Computed values

Within r²SCAN, GdBiO3 (space group P2_1/m, monoclinic) is found to have a theoretical density of 9.15 g cm⁻³, a formation energy ΔE_cp relative to the most competing phases of 46 meV per atom and a crystal binding energy relative to isolated atoms of 5.45 eV atom⁻¹. Within r²SCAN, ordered MnSn0.5Ge0.5 (space group P6/mmm, hexagonal) is found to have a theoretical density of 7.23 g cm⁻³, a formation energy ΔE_cp relative to the most competing phases of 103 meV per atom, a crystal binding energy relative to isolated atoms of 3.43 eV atom⁻¹ and a DOS at E_F of 0.36 per eV per atom. Within r2SCAN+U, FeSbO3 (space group Pnma) is found to have a theoretical density of 6.36 g cm⁻³. Within GGA-PBEsol, TiWFe3Be (space group P63mc) is found to have a theoretical density of 9.80 g cm⁻³, a formation energy ΔE_cp relative to the most competing phases of 27 meV per atom and a DOS at E_F of 0.96 per eV per atom. Within r2SCAN+rVV10, Sc2Pd5Bi3 (space group P3m1, trigonal) is found to have a theoretical density of 10.09 g cm⁻³, a formation energy ΔE_cp relative to the most competing phases of 69 meV per atom, a crystal binding energy relative to isolated atoms of 4.46 eV atom⁻¹ and a DOS at E_F of 0.29 per eV per atom. Within r²SCAN, Ag2AlO(BO3) (space group P2_1/c, monoclinic) is found to have a theoretical density of 5.11 g cm⁻³, a formation energy ΔE_cp relative to the most competing phases of 78 meV per atom and a crystal binding energy relative to isolated atoms of 5.22 eV atom⁻¹. MnFeSi (space group Pnma) was studied in r²SCAN, where its theoretical density equals 6.28 g cm⁻³, its formation energy ΔE_cp relative to the most competing phases equals -24 meV per atom, its crystal binding energy relative to isolated atoms equals 4.54 eV atom⁻¹ and its DOS at E_F equals 0.29 per eV per atom. MgB2O4 (magnesium metaborate) (space group Pccn, orthorhombic) was studied in r²SCAN, where its theoretical density equals 2.88 g cm⁻³, its formation energy ΔE_cp relative to the most competing phases equals 17 meV per atom and its crystal binding energy relative to isolated atoms equals 6.38 eV atom⁻¹.